r2SCAN+rVV10 gives perovskite-structured SrZrO3 (biaxially strained (111) film, ε = -2%, space group P21/c, pseudo-cubic frame with a ≤ b ≤ c) (remark: not checked against measurements; from finite fields, so perhaps 2-3% low) an optical permittivity along a of 4.23, an optical permittivity along b of 4.27 and an optical permittivity along c of 4.27. r2SCAN+rVV10 predicts that a vacuum-separated HfO2 (100) slab containing 6 cation layers and constructed from the monoclinic structure (space group P21/c) (1 O per face in a 27 Å² surface unit cell, each replaced with 2 Cl) (remark: not checked against measurements) has a surface energy (mean of both faces, relative to the crystal and free HCl and H2O at 0 K) of 1.26 J/m², an energy relative to the bulk monoclinic (P21/c) phase and free HCl and H2O at 0 K of 356.8 meV per cation, an energy change from the bare film (per O replaced by 2 Cl, taking up HCl and giving off H2O, negative if favorable) of -1.598 eV, a magnitude of the difference between its faces' vacuum levels of 0.00 eV and a change in ionisation energy from the bare film (from the bulk band edge, mean of both faces) of 0.68 eV. optB88-vdW//rev-vdW-DF2 gives the dissociation of adsorbed Si2H6 into adsorbed SiH3SiH2 and H on (CH3)3CN-precovered Mo(110) (2.9 (CH3)3CN per nm²) (slab cell with a surface area of 1.75 nm²) (remark: the same calculation in rev-vdW-DF2 missed its lab check on clean surfaces' barriers; it may split as it lands; the saddle is mainly another motion than the bond's breaking) an activation barrier from the adsorbed reactant of 0.28 eV. PBE0-D3(BJ)//ωB97X-D3(BJ) predicts that the product complex of the gas-phase protolysis Pt(MeCp)(CH3)3 + HI → Pt(CH3)3I + MeCpH (singlet; MeCpH: 1-methylcyclopentadiene) (remark: not checked against measurements) has an enthalpy at 298 K relative to the separated reactants of -61.9 kJ/mol.